{"formula": "cubic MgBa", "sg": "Pm-3m, no. 221", "xc": "GGA-PBEsol", "C44 [GPa]": 19.50, "Hill-averaged Poisson ratio": 0.216, "isotropic aggregate V_P [km s⁻¹]": 3.188, "transverse sound velocity v_t of the polycrystalline aggregate [km s⁻¹]": 1.918, "elastic-constant Debye temperature T_D [K]": 185.9}
{"formula": "ScYN2", "sg": "P4/nmm", "xc": "DFT-LDA", "C44 [GPa]": 142.5, "Hill-averaged Poisson ratio": 0.201, "isotropic aggregate V_P [km s⁻¹]": 8.526, "transverse sound velocity v_t of the polycrystalline aggregate [km s⁻¹]": 5.218, "elastic-constant Debye temperature T_D [K]": 739.9}
{"formula": "rhombohedral MgBa3O4", "sg": "R-3c, no. 167", "xc": "rigid-ion Morse (force field)", "C44 [GPa]": 24.98, "highest phonon frequency at q = 0 for the cell used in the calculation [1/cm]": 656.9, "Hill-averaged Poisson ratio": 0.282, "isotropic aggregate V_P [km s⁻¹]": 4.246, "transverse sound velocity v_t of the polycrystalline aggregate [km s⁻¹]": 2.340, "elastic-constant Debye temperature T_D [K]": 291.3}
{"formula": "tetragonal PtNb7", "sg": "I4/mmm, no. 139", "xc": "MACE-MPA-0 (machine-learned potential)", "C44 [GPa]": 38.99, "Hill-averaged Poisson ratio": 0.392, "isotropic aggregate V_P [km s⁻¹]": 5.355, "transverse sound velocity v_t of the polycrystalline aggregate [km s⁻¹]": 2.256, "elastic-constant Debye temperature T_D [K]": 291.1}
{"formula": "rhombohedral GaGeAs", "sg": "R-3m, no. 166", "xc": "GGA-PBEsol", "C44 [GPa]": 36.19, "Hill-averaged Poisson ratio": 0.234, "Vickers hardness predicted by an empirical model [GPa]": 6.441, "isotropic aggregate V_P [km s⁻¹]": 4.836, "transverse sound velocity v_t of the polycrystalline aggregate [km s⁻¹]": 2.849, "elastic-constant Debye temperature T_D [K]": 331.1}
{"formula": "WMoCuAl9", "sg": "P312", "xc": "MACE-MPA-0 (machine-learned potential)", "C44 [GPa]": 77.86, "Hill-averaged Poisson ratio": 0.290, "isotropic aggregate V_P [km s⁻¹]": 6.611, "transverse sound velocity v_t of the polycrystalline aggregate [km s⁻¹]": 3.593, "elastic-constant Debye temperature T_D [K]": 485.7}
{"formula": "trigonal Al4N3P", "sg": "P3m1, no. 156", "xc": "MACE-MPA-0 (machine-learned potential)", "C44 [GPa]": 71.65, "Hill-averaged Poisson ratio": 0.288, "Vickers hardness predicted by an empirical model [GPa]": 11.08, "isotropic aggregate V_P [km s⁻¹]": 9.163, "transverse sound velocity v_t of the polycrystalline aggregate [km s⁻¹]": 5.003, "elastic-constant Debye temperature T_D [K]": 709.9}
{"formula": "trigonal Be2LiNaAs2", "sg": "P-3m1, no. 164", "xc": "PET-OMAD-S (machine-learned potential)", "C44 [GPa]": 20.68, "Hill-averaged Poisson ratio": 0.203, "isotropic aggregate V_P [km s⁻¹]": 5.509, "transverse sound velocity v_t of the polycrystalline aggregate [km s⁻¹]": 3.364, "elastic-constant Debye temperature T_D [K]": 432.7}
{"formula": "rhombohedral AlGa3As3Sb", "sg": "R3m, no. 160", "xc": "PET-OMat-S+D3(BJ) (machine-learned potential)", "C44 [GPa]": 31.37, "Hill-averaged Poisson ratio": 0.257, "Vickers hardness predicted by an empirical model [GPa]": 5.428, "isotropic aggregate V_P [km s⁻¹]": 4.701, "transverse sound velocity v_t of the polycrystalline aggregate [km s⁻¹]": 2.690, "elastic-constant Debye temperature T_D [K]": 307.0}
{"formula": "Cu2MgGeTe4", "sg": "I-4", "xc": "PET-MAD-S 1.6 (machine-learned potential)", "C44 [GPa]": 26.51, "Hill-averaged Poisson ratio": 0.327, "isotropic aggregate V_P [km s⁻¹]": 3.705, "transverse sound velocity v_t of the polycrystalline aggregate [km s⁻¹]": 1.878, "elastic-constant Debye temperature T_D [K]": 205.2}
{"formula": "tetragonal BaSr4S5", "sg": "I4/mmm, no. 139", "xc": "PET-OMAD-S (machine-learned potential)", "C44 [GPa]": 21.76, "Hill-averaged Poisson ratio": 0.248, "isotropic aggregate V_P [km s⁻¹]": 4.796, "transverse sound velocity v_t of the polycrystalline aggregate [km s⁻¹]": 2.778, "elastic-constant Debye temperature T_D [K]": 303.1}
{"formula": "hexagonal AgCsSe", "sg": "P63/mmc, no. 194", "xc": "PET-MAD-S 1.6 (machine-learned potential)", "C44 [GPa]": 13.06, "Hill-averaged Poisson ratio": 0.268, "isotropic aggregate V_P [km s⁻¹]": 3.048, "transverse sound velocity v_t of the polycrystalline aggregate [km s⁻¹]": 1.716, "elastic-constant Debye temperature T_D [K]": 177.9}